Calculated properties

a-InGaZnO₄, O atom (neighbours Ga at 1.84 Å (which has 4 O), Ga at 1.85 Å (4 O), In at 2.21 Å (6 O)), defect-free, melt-quenched sample 8 / r2SCAN ΔSCF (remark: not checked against measurements; a learned potential made the glass) / O 1s chemical shift in binding energy, referenced to the average of all O sites in the defect-free film: 0.45 eV
(101) face of alpha-cristobalite (SiO₂) bearing 4.9 fluorine atoms per square nanometer, O atom (bonded to O and Si of the surface) of adsorbed atomic O, coverage 0.61 × 10¹⁴ cm⁻² / r2SCAN ΔSCF on r2SCAN+rVV10 geometries (remark: not checked against measurements; a bond of the surface opens; less sure, as electrons probably drifted into a level that the hole pulls down) / O 1s binding energy shift relative to O bonded to 2 H in gas-phase H₂O: 0.24 eV / final-state component ΔE_final of the O 1s shift from O bonded to 2 H in H₂O gas: -2.83 eV
hydroxylated monoclinic HfO₂(1̄11) surface (2.3 terminal OH/nm², 2.3 bridging OH/nm²), O atom (bonded to P, and to Hf of the surface) of intact adsorbed BuPO3H2, coverage 0.76 × 10¹⁴ cm⁻² / HSE06 ΔSCF on r2SCAN+rVV10 geometries (remark: not checked against measurements; at best metastable, as a reacted form is lower) / core-level O 1s binding-energy shift (relative to O bonded to P in gaseous BuPO3H2): -0.30 eV